BaO6PbZr2 [Pmm2, orthorhombic], (001)-plane biaxial strain: +2%
functional: LAK
remark: doubtful
mean electron mass: 0.78 m_e